Simulation summary

Formula; Symmetry; Case; Theory; Remark; Static dielectric constant ε0; measured
CaCd2P2; P-3m1; at 1.5 GPa; PBEsol; doubtful; 20.9; -
w-AlN; -; -0.75% biaxial strain in the (0001) plane; PBE; -; 8.6; unstrained AlN (P63mc): static permittivity 9
KMgScN2; P-4m2; -; PBEsol; -; 12.4; -
ordered Mg0.75Zn0.25O; Pm-3m; +1.2% shear strain between [001] and [110]; PBE; -; 13.8; -
Na2PtH6; Fm-3m; +2% biaxial strain in the (001) plane; PBEsol; -; 7.3; -
SnSi2C3; Imm2; -; PBEsol; doubtful; 11.8; -
hexagonal La2O2S; P-3m1; -; PBE; -; 17.4; -
Ga2AlPAs2; I-4m2; -2.4% biaxial strain in the (100) plane; PBEsol; doubtful; 13.0; -
cubic ZnSe; -; +1.2% biaxial strain in the (001) plane; PBEsol; doubtful; 10.5; unstrained ZnSe (F-43m): static permittivity 9.1 (clamped)
RuFeS4; P2/m; +1.5% biaxial strain in the (010) plane, other dimensions held; PBEsol; doubtful; 25.8; -
rhombohedral perovskite LaAlO3; -; +1% biaxial strain in the (11-20) plane; PBEsol; -; 28.0; unstrained LaAlO3 (R-3c): static permittivity 24 (single crystal, 300 K, at 10 GHz)
KH2PO3Te; Cm; -; PBEsol; -; 7.3; -